Within r2SCAN+rVV10, the (213) surface of CsAu2Bi2 in I4/mmm is found to have a specific surface energy of 0.4 J/m².
the orthorhombic LaRhIn2 (130) surface in Cmcm was studied in r²SCAN, where its specific surface energy equals 0.9 J/m².
the trigonal Ca7Ru16VO48 (10-11) surface in P-31m was studied in r²SCAN, where its specific surface energy equals 0.9 J/m².
Within r²SCAN, the orthorhombic Ta4Ga2C (111) surface in Pbam is found to have a specific surface energy of 2.5 J/m².
the tetragonal CsTaN2 (100) surface in I-42d was studied in r²SCAN, where its specific surface energy equals 1.6 J/m².
Within r²SCAN, the tetragonal Tm2Be2GeO7 (201) surface in P-421m is found to have a specific surface energy of 1.4 J/m².
Within r²SCAN, the (20-1) surface of Hf4Zr3N8 in C2/m is found to have a specific surface energy of 1.5 J/m².
Within r2SCAN+rVV10, the CsCl-type ScIr (111) surface is found to have a specific surface energy of 2.6 J/m².
The (211) surface of HfPd in Pm-3m was studied in r²SCAN, where its specific surface energy equals 1.7 J/m².
The (110) surface of Zr4PdCu3 in Cm was studied in r²SCAN, where its specific surface energy equals 1.7 J/m².
the orthorhombic SrZnSnSe4 (100) surface in Fdd2 was studied in r2SCAN+rVV10, where its specific surface energy equals 0.5 J/m².
Within r²SCAN, the monoclinic Zr6Si2O15 (010) surface in Cm is found to have a specific surface energy of 1.7 J/m².